TaMn2S6 [C2/m], sheet, 1 layer by r2SCAN+rVV10 → formation energy -0.93 eV per atom
SrAu$_{2}$Ge$_{2}$(110) surface [P4/nmm, no. 129], thickness t = 4.4 Å by DFT (r2SCAN) → theoretical band gap 0.00 eV
CaSc$_{2}$Zn$_{9}$(100) surface [C2/m, no. 12], thickness t = 12.8 Å by r2SCAN+D3(BJ) → surface energy 1.56 J/m²
ScRhAs(10-10) surface [P-62m, no. 189], thickness t = 5.7 Å by hybrid DFT (HSE06) → density of states within about 0.2 eV of the Fermi level 0.383 states/eV per atom
WC-type NbN [P-6m2], Sc substituting for Nb, 1 in 18 by DFT (PBEsol) → substitution energy -0.13 eV
ordered W$_{0.25}$Mo$_{0.75}$SeTe, neutral Te vacancy (site 2 of 4) in a sheet, simulation box of 72 atoms by DFT (r2SCAN) (remark: doubtful) → ionization energy 5.66 eV
ordered CuIn$_{0.5}$Ga$_{0.5}$O$_{2}$ [Imm2, no. 44], S substitutional on O (site 4 of 4), 1 of 16 replaced by DFT (PBEsol) → substitution energy 2.57 eV
T2-Ta$_{5}$B$_{2}$Si, neutral Ta vacancy (4-fold site), simulation box of 32 atoms by DFT (r2SCAN) → mean outward shift of the defect site's first shell of neighbours 0.062 Å, largest shift of a host atom 0.123 Å
ordered Hf$_{0.5}$Ti$_{0.5}$S$_{2}$ [P2$_{1}$/m, no. 11] by HSE06+D3(BJ) → theoretical widest gap near the Fermi level 1.151 eV, theoretical gap between filled and empty levels 1.151 eV
In8Te3Se4S [P3m1], Bi substituting for Se (site 3 of 4), 1 in 12 by rVV10 (remark: doubtful) → net spin moment of the cell 0.387 μB, largest spin moment on one atom 0.046 μB
Pb$_{5}$Sn$_{3}$SeTe$_{7}$ [Cm, no. 8] by DFT (r2SCAN) → lattice constant a 7.870 Å, lattice constant b 4.543 Å, lattice constant c 29.83 Å
MnRh$_{2}$Ga$_{4}$ [P4/mmm, no. 123], neutral Rh-on-Ga antisite, 28-atom host supercell, chemical potentials taken from the elemental phases by DFT (r2SCAN) → formation energy 0.89 eV
Cu$_{2}$AsO$_{4}$ [I4$_{1}$/amd, no. 141], neutral Cu-on-As antisite, 28-atom host supercell, chemical potentials taken from the elemental phases by DFT (PBEsol) → formation energy 2.57 eV
LaCuO$_{3}$ [Ama2, no. 40] by DFT (r2SCAN) → lattice constant a 5.424 Å, lattice constant b 12.74 Å, lattice constant c 4.024 Å
Ti$_{4}$O$_{5}$ [I4/m, no. 87], Cd substitutional on Ti, 1 of 16 replaced by GFN1-xTB (tight binding) → density of states within about 0.4 eV of the Fermi level 1.788 states/eV per atom
ordered YPt$_{2}$In$_{0.5}$Ga$_{0.5}$(10-10) surface [P-3m1, no. 164], thickness t = 3.8 Å by HISS+SOC (remark: doubtful) → density of states within about 0.2 eV of the Fermi level 0.517 states/eV per atom
CdHg$_{2}$SSe$_{2}$(100) surface [Cmc2$_{1}$, no. 36], thickness t = 12.8 Å by hybrid DFT (HSE06) → theoretical band gap 1.53 eV
HgGa$_{2}$S$_{2}$Se$_{2}$ [C2, no. 5], Al substitutional on Hg, 1 of 5 replaced by r2SCAN+D4 → theoretical widest gap near the Fermi level 1.698 eV, theoretical gap between filled and empty levels 0.000 eV
Sc$_{2}$RuAgC [P4/mmm, no. 123], B substitutional on C, 1 of 6 replaced by PET-MAD-S 1.6 (machine-learned potential) → substitution energy 0.81 eV
BaPt$_{2}$CuGa$_{4}$ [R-3m, no. 166] by PET-OMAD-S (machine-learned potential) (remark: without LO-TO splitting) → highest zone-center phonon 188 cm⁻¹
MgIr$_{2}$Sn$_{2}$ [P2/c, no. 13], Sb substitutional on Sn (4-fold site), 1 of 12 replaced by rev-vdW-DF2 → density of states within about 0.4 eV of the Fermi level 0.416 states/eV per atom
Ca2HgBr6 [C2/m] by TASK (remark: doubtful) → hole mass (harmonic mean over directions) 1.330 m_e
NiTl$_{2}$PbO$_{6}$ [C2, no. 5] by DFT (r2SCAN) → density of states within about 0.4 eV of the Fermi level 0.501 states/eV per atom
Ru8Si3Ge [Pm] by DFT (r2SCAN) → theoretical band gap 0.00 eV
YSbS$_{3}$(010) surface [P2$_{1}$/m, no. 11], thickness t = 6.1 Å by hybrid DFT (HSE06) → theoretical smallest direct gap 1.867 eV
Y$_{2}$Hf$_{2}$N$_{3}$ [C2/m, no. 12] by DFT (r2SCAN) → lattice constant a 11.47 Å, lattice constant b 3.369 Å, lattice constant c 5.708 Å
LaPdGaAl$_{2}$(100) surface [Imm2, no. 44], thickness t = 8.6 Å by hybrid DFT (HSE06) → density of states within about 0.2 eV of the Fermi level 0.545 states/eV per atom
sodium trithiophosphate (Na$_{3}$POS$_{3}$) [Cmc2$_{1}$, no. 36], Se substitutional on S (5-fold site), 8.33% Se doping by PBE0-1/3 → theoretical widest gap near the Fermi level 5.217 eV, theoretical gap between filled and empty levels 5.217 eV
L12 titanium trialuminide [Pm-3m, no. 221], Ir substitutional on Ti, 11.1% Ir doping by r2SCAN+SOC → density of states within about 0.4 eV of the Fermi level 0.476 states/eV per atom
Pd$_{2}$SnSe$_{3}$ [P-3, no. 147], neutral Pd vacancy (next to 4 Se and 2 Sn), simulation box of 36 atoms by DFT (LDA) → density of states within about 0.4 eV of the Fermi level 0.432 states/eV per atom
Y$_{2}$C$_{3}$N$_{6}$ [C2/m, no. 12] by B3PW91 → theoretical widest gap near the Fermi level 3.996 eV, theoretical gap between filled and empty levels 3.996 eV
Cs$_{2}$CoS$_{2}$F [P-3m1, no. 164], neutral Co-on-S antisite, simulation box of 24 atoms by evGW0@r2SCAN (remark: doubtful) → theoretical widest gap near the Fermi level 0.359 eV, theoretical gap between filled and empty levels 0.359 eV